DFT results

ωB97M-V//ωB97X-D3(BJ) run on gas-phase dissociation SiMe2(NHtBu)⁺ → SiMe2 + NHtBu⁺ (rearranged) (remark: not checked against measurements) finished: 0 K dissociation energy = 2.69 eV
ωB97M-V//ωB97X-D3(BJ) run on gas-phase dissociation Ir(acac)(chd)⁺ → Ir(acac) + chd⁺, acac: acetylacetonato, chd: 1,3-cyclohexadiene (remark: not checked against measurements) finished: 0 K dissociation energy = 5.34 eV
ωB97M-V//ωB97X-D3(BJ) run on gas-phase dissociation In(OMe)2⁺ → In(OMe)⁺ + OCH3 (remark: not checked against measurements) finished: 0 K dissociation energy = 1.89 eV
ωB97M-V//ωB97X-D3(BJ) run on the gas-phase dissociation NbH4⁺ (rearranged) → NbH3 + H⁺ (remark: not checked against measurements; a structure keeps a stray imaginary mode) finished: 0 K dissociation energy = 8.48 eV